- Ir(111), with a quarter layer of O in fcc hollows (2×2), band of the skeletal bend at C bonded to three C and Pt (mixed with the Pt-C stretch of CH bonded to two C, Ir and Pt; the lower in wavenumber of 2 such; one mode per cell) at the reacting site after the step Pt(MeCp)Me3 → C9H15Pt* + H* (Pt(MeCp)Me3 dissociates at a C-H bond of the ring's methyl), 1.0 nm² cell: rev-vdW-DF2 (remark: such values missed their lab check in r2SCAN+rVV10; the product may have lower forms) harmonic wavenumber 363 cm-1
- TiN(111)/orthorhombic Hf0.5Zr0.5O2/TiN(111) stack with 5.6 additional O atoms per nm², O atom (bonded to 2 Hf at 1.99 to 2.21 Å and 2 Zr at 2.12 to 2.65 Å; 2.7 Å from the defect's centre; 4.0 Å into the orthorhombic Hf0.5Zr0.5O2 from the electrode's outer plane that the polarization points towards) at H on O's site (1.9 Å into the orthorhombic Hf0.5Zr0.5O2 from the electrode's outer plane that the polarization points towards) in a stack: LAK ΔSCF on r²SCAN geometries (remark: atoms' shifts narrowly missed their lab check; one small model of the interface; the oxide has a head-to-head domain wall; the oxide's binding energies are probably too high) core-level O 1s binding energy (from the Fermi level, calibrated to one measured line) 531.24 eV
- bare α-Al2O3(0001), reaction SiH2Cl2 → SiH2Cl* + Cl* (dissociative adsorption), 1.37 nm² cell: transition-state theory on rev-vdW-DF2//r²SCAN+rVV10 (remark: r2SCAN+rVV10 missed its lab check on barriers) log10 of the rate constant of crossing the barrier in s⁻¹ (from the adsorbed state, 100 °C) 10.0, log10 of the rate constant of crossing the barrier in s⁻¹ (from the adsorbed state, 200 °C) 10.4, log10 of the rate constant of crossing the barrier in s⁻¹ (from the adsorbed state, 300 °C) 10.7, log10 of the rate constant of crossing the barrier in s⁻¹ (from the adsorbed state, 400 °C) 11.0
- COOH adsorbed on the (111) face of rhodium already covered with 1.9 cyclopentadienyl ligands per square nanometer, surface cell area 1.57 nm²: r²SCAN+rVV10//rev-vdW-DF2 (remark: the same calculation in rev-vdW-DF2 missed its lab check on clean surfaces; the slab's lower magnetic state isn't used) formation energy (against H2O(g), CH4(g) and H2(g)) 1.10 eV
- hydroxylated (001) surface of anatase TiO2 with 4.7 terminal OH groups per nm², surface Ti atom (bonded to 6 O; 1.4 Å below the adsorbate-free surface's top heavy atom) beside the adsorbed product of the step O-H* + Ti(OEt)4 → O-Ti(OEt)3* + EtOH, areal coverage of 0.78 per square nanometer: r²SCAN+rVV10 (remark: the real surface's full reconstruction is left out; the product may have lower forms) shortest bond length Ti-O 1.79 Å, longest bond length Ti-O 2.49 Å
- surface-chlorinated monoclinic HfO2(-111) (Cl coverage: 9.2 atoms/nm²), reaction Hf* + 4 Cl* + 2 PF3(g) → Hf vacancy + HfCl4(PF3)2(g) at a top Hf atom (originally bonded to 4 O and 3 Cl), 1.31 nm² surface cell: rev-vdW-DF2//r²SCAN+rVV10 (remark: not checked against measurements; includes the strain of a crowded layer; may include a rearrangement of the surface) overall reaction energy per atom removed 0.47 eV
- Si3N4/GaN stack with interfaces on the polar GaN faces, Si atom (bonded to 4 N at 1.68 to 1.96 Å; 2.4 Å from the defect's centre; 4.9 Å into the amorphous Si3N4 from the interface at the Ga face (0001) of GaN) at an N vacancy (charge +3; 3.7 Å into the amorphous Si3N4 from the interface at the Ga face (0001) of GaN) in a stack: hybrid DFT (HSE06) (remark: one small model of the interface; includes a wider rearrangement of the stack; a bond of the stack has broken; a lower structure may be missing) intrinsic-atomic-orbital (IAO) charge of Si (ground state) 1.51 e
- initially bare Ru(10-10), after adsorbing 4.4 S per nm², 0.92 nm² cell: rev-vdW-DF2//r²SCAN+rVV10 (remark: r2SCAN+rVV10 missed its lab check on level shifts; r2SCAN+rVV10's magnetism here may be an artefact) work function 4.99 eV, change in work function from the unmodified surface -0.02 eV
- one boron atom introduced into the amorphous Ta4N5 structure, in one cell, at the highest saddle of the easiest endless path, with nearby atoms N 1.43, Ta 2.16, Ta 2.28, Ta 2.52, Ta 2.64 Å away: DFT (r2SCAN) (remark: a learned potential made the glass; no mode is imaginary here, as the unstable one also moves the host) vibrational frequency of B in the fixed host (lowest of three modes) 259 cm⁻¹, vibrational frequency of B in the fixed host (middle of three modes) 431 cm⁻¹, vibrational frequency of B in the fixed host (highest of three modes) 992 cm⁻¹
- cubic boron nitride, hydrogen–vacancy defect pair (H_i–V_B), charge 0, spin 1, about C3v symmetry, nucleus: N with 3 B at 1.51 to 1.53 Å, with the most spin, mean of 3 alike: r²SCAN on HSE06 geometries quadrupole coupling eQVzz/h of ¹⁴N 1.46 MHz, net spin on the atom (in its Voronoi cell) 0.491 electrons
- RuCp2 adsorbed on fluorinated bixbyite Y2O3(111), with 9.3 F per nm², molecular adsorbate, areal density 0.52 nm⁻²: r²SCAN+rVV10 (remark: one of several forms of this termination) shortest bond from adsorbate C to surface Y 2.90 Å, largest change in C-C bond length on adsorption 0.010 Å
- tungsten carbide (No. 187), iridium interstitial defect (Ir_i): DFT (r2SCAN) (remark: not checked against measurements) solution energy (against bulk Ir) 11.65 eV